Calculations on Tb8P2S7 (space group P-31m, No. 162) with DFT-r2SCAN yield a reflectivity difference ΔR between polarisations at λ = 555 nm of 0 points.